Computed values

With r²SCAN, we obtain for hexagonal Sr2AuGa3 in P-6m2 a total DOS at the Fermi energy calculated with SOC of 0.66 per eV per atom. With r²SCAN, we obtain for hexagonal ZrTiGe in P-62m an interband ε_2 at 0.5 eV of 50, an interband ε_2 at 0.75 eV of 30, an interband ε_2 at 1 eV of 26, an interband ε_2 at 1.25 eV of 33, an interband ε_2 at 1.5 eV of 38 and an interband ε_2 at 2 eV of 17. With r²SCAN, we obtain for monoclinic BaP2TeO8 in C2/m a linear pressure coefficient of E_g of -8.3 meV/GPa, a theoretical volume deformation potential of the band gap a_V of 0.39 eV, a theoretical derivative of the smallest direct gap with respect to ln V of 0.11 eV and a modulus of hydrostatic compression of 47.2 GPa. Calculations on VPt5P in P4/mmm with r²SCAN yield an average Bader volume per V atom of 9.4 Å3, an average Bader volume per Pt atom of 17.1 Å3 and an average Bader volume per P atom of 10.9 Å3. With r²SCAN, we obtain for tetragonal LaRu2Zn2C in P4/mmm a CIELAB lightness of 75, an a* coordinate in CIELAB color space of 0.00, a b* coordinate in CIELAB colour space of 2 and a CIELAB chroma C* of 2. With r²SCAN, we obtain for tetragonal NdScSi in I4/mmm an interband ε_2 at 0.5 eV of 18, an interband ε_2 at 0.75 eV of 18, an interband ε_2 at 1 eV of 19, an interband ε_2 at 1.25 eV of 16, an interband ε_2 at 1.5 eV of 21 and an interband ε_2 at 2 eV of 17. Calculations on hexagonal BaNi2In in P6_3/mmc with r²SCAN yield an ω_p of 3.82 eV, a √⟨v_F²⟩ of 4.34 ×10⁵ m/s, a ρλ of 15.8 ×10⁻¹⁶ Ω m², a ħω_p,min of 1.75 eV, a highest plasma frequency ω_p in any direction of 4.52 eV and a resistivity scaling figure of merit ρλ for the best axis of 11.8 ×10⁻¹⁶ Ω m². Calculations on HfCu2Au8 in C2/m with r²SCAN yield a theoretical electronic band gap E_g with SOC included of 0.00 eV. With r²SCAN, we obtain for tetragonal FeNi15Zn4 in P4/mmm a mean net atomic charge of Fe from Bader analysis of 0.53 e, a mean net atomic charge of Ni from Bader analysis of -0.12 e and a mean net atomic charge of Zn from Bader analysis of 0.32 e. Calculations on cubic NbNiCuIn in F-43m with r²SCAN yield an ω_p of 4.18 eV, a √⟨v_F²⟩ of 4.29 ×10⁵ m/s and a ρλ of 12.5 ×10⁻¹⁶ Ω m². Calculations on rhombohedral ZrAs in R3m with r²SCAN yield a CIELAB lightness of 72, an a* coordinate in CIELAB color space of 5, a b* coordinate in CIELAB colour space of -1 and a CIELAB chroma C* of 5. Calculations on Zr2GeC MAX phase with HSE06 yield a theoretical E_gap of 0.00 eV. Calculations on Zr6MnSb2 in P-62m with r²SCAN yield a mean net atomic charge of Zr from Bader analysis of 0.95 e, a mean net atomic charge of Mn from Bader analysis of -1.99 e and a mean net atomic charge of Sb from Bader analysis of -1.86 e. With r²SCAN, we obtain for orthorhombic SrPdAl2 in Cmcm an interband ε_2 at 0.5 eV of 45, an interband ε_2 at 0.75 eV of 53, an interband ε_2 at 1 eV of 28, an interband ε_2 at 1.25 eV of 18, an interband ε_2 at 1.5 eV of 14 and an interband ε_2 at 2 eV of 8.4. Calculations on C13H9BCl3N in P-1 with r2SCAN+rVV10 yield a volume of 11.1 A^3/atom. With r²SCAN, we obtain for trigonal CsTlHfF6 in P312 a volume of 23.6 A^3/atom. Calculations on monoclinic Rb2RuBr4Cl2 in C2/m with HSE06 yield a theoretical minimum direct band gap of 1.77 eV. With r2SCAN+rVV10, we obtain for rhombohedral Pd3PtSe8 in R-3m a CIELAB lightness of 77, an a* coordinate in CIELAB color space of -1, a b* coordinate in CIELAB colour space of 1 and a CIELAB chroma C* of 1. With r2SCAN shifted to the HSE06 gap, we obtain for trigonal Ca6AuN3Br2 in P-3m1 a long-wavelength refractive index of 2.48, a clamped-ion dielectric permittivity ε(∞) of 6.15, a real part of the complex refractive index at 589 nm of 2.96, an optical anisotropy Δn in the long-wavelength limit of 0.025, a birefringence value (Δn) at λ = 589 nm of 0.337 and a direct optical absorption onset E_onset at 1 μm⁻¹ of 1.74 eV. With r²SCAN, we obtain for monoclinic Ir2Al8Si in C2/m a stiffness matrix element C46 of -1.1 GPa. Calculations on rhombohedral CsRb2LaCl6 in R3 with HSE06 yield a theoretical E_gap of 6.54 eV. With r2SCAN shifted to the HSE06 gap + spin-orbit coupling, we obtain for antiperovskite Sr3BiN an α_direct at λ = 589 nm of 15 per μm and an ideal solar cell efficiency η (thickness L = 0.5 μm, direct absorption) of 22.7 %. Calculations on Nb5Mo3 in P4/mmm with r²SCAN yield a worst-axis resistivity scaling figure of merit ρ_0 × λ of 9.78 ×10⁻¹⁶ Ω m². Calculations on trigonal NaLiNpBr6 in P-31c with r2SCAN+U yield a total magnetic moment per atom of 0.33 μB/atom. With r²SCAN, we obtain for tetragonal Pr2Pd2Cd in P4/mbm a mean net atomic charge of Pr from Bader analysis of 1.46 e, a mean net atomic charge of Pd from Bader analysis of -1.23 e and a mean net atomic charge of Cd from Bader analysis of -0.47 e. Calculations on monoclinic Cu2C2N3H2Br2 in C2/c with r²SCAN yield a conduction-band effective mass of 15.00 m₀. Calculations on tetragonal NiIrGaAl in P4mm with r²SCAN yield an average Bader volume per Ni atom of 14.3 Å3, an average Bader volume per Ir atom of 20.8 Å3, an average Bader volume per Ga atom of 11.1 Å3 and an average Bader volume per Al atom of 4.9 Å3. Calculations on C15b PrMgNi4 with r²SCAN yield a principal EFG component V_zz at the Pr site of 0.00 ×10²¹ V/m², a principal EFG component V_zz at the Mg site of 0.00 ×10²¹ V/m², a principal EFG component V_zz at the Ni site of -1.57 ×10²¹ V/m², a Ni-site field-gradient asymmetry parameter of 0.00, a Ni quadrupolar coupling constant C_Q (absolute value) of 6.14 MHz and a Ni NQR frequency ν_NQR (highest line) of 3.07 MHz. With r²SCAN, we obtain for the 155Gd Mössbauer spectrum of KGdO2 in R-3m a Gd isomer shift relative to the SmPd3 source of 0.50 mm/s, a quadrupole coupling eQV_zz at the Gd site of 7.79 mm/s, a principal EFG component V_zz at the Gd site of 17.7 ×10²¹ V/m² and a Gd-site field-gradient asymmetry parameter of 0.00. Calculations on orthorhombic TiPd2Pt3 in Cmmm with r²SCAN yield an interband ε_2 averaged over 800–2500 nm of 46. Calculations on orthorhombic YIr2Si4 in Pnma with r²SCAN yield a dip position in the reflection spectrum of 740 nm and a reflectance at the dip minimum of 39 %. Calculations on triclinic CrTi(PO4)3 in P1 with r2SCAN+U yield an average Bader volume per Cr atom of 6.4 Å3, an average Bader volume per Ti atom of 6.6 Å3, an average Bader volume per P atom of 2.8 Å3 and an average Bader volume per O atom of 15.6 Å3.